Compound, Symmetry, Case, Method, Einstein frequency along the stiffest axis (all other atoms fixed) [cm⁻¹], Single-atom vibrational frequency along the axis of intermediate stiffness with all other atoms frozen [cm⁻¹], Lowest vibrational wavenumber from the single-atom partial Hessian (all other atoms frozen) [cm⁻¹]
3C-SiC, F-43m, "B–B defect pair (B_Si–B_C), 3C polytype, charge 0, C3v symmetry, atom: the defect's B nearest to C, with 3 C as neighbours", r2SCAN meta-GGA, 733, 730, 590